We ran r²SCAN on rhombohedral Zn₃Al₄O₉ (R3m) and found that its EST (hole) is 0.43 eV and its ε_STH − ε_VBM is 1.18 eV.